Simulation summary

When an isolated slab with 6 metal-atom layers built from bulk P21/c Hf₀.₅Zr₀.₅O₂ in the (1̄11) orientation (Hf and Zr in alternate planes, with 2 H2O taken up on each face, doped with 2 La for Hf and 1 O vacancy per 44 Å² cell, dopants in the second cation layer at the face with the higher vacuum level before doping) is calculated with r2SCAN on r2SCAN+rVV10 geometries (remark: the same calculation in r2SCAN+rVV10 missed its lab check), the energy of segregation from the slab's innermost layers (negative when energetically favourable) is -0.167 eV per La.